DFT results

At the Boltzmann transport in two models of scattering (r2SCAN's bands fitted to HSE06's, with spin-orbit coupling) level, rhombohedral Bi₂Te₂Se in R-3m, #166 (temperature: 600, bands: hse06, doping: 19) shows a two-signed Seebeck coefficient at 600 K of -15 μV/K.
According to DFT-r2SCAN, tetragonal Ag₂CdSiS₄ in I-42m, #121 has a formation energy per atom of -0.56 eV per atom.
According to DFT-HSE06, orthorhombic CsSmSiS₄ in P2₁2₁2₁, #19 (remark: 4f levels left out) has a calculated E_gap of 3.82 eV.
At the the bands' velocities (r2SCAN, with PBEsol's spin-orbit correction) level, tetragonal Pt₈In₂As in P4/mmm, #123 shows a plasma frequency ω_p (r²SCAN, with any spin-orbit correction) of 2.76 eV.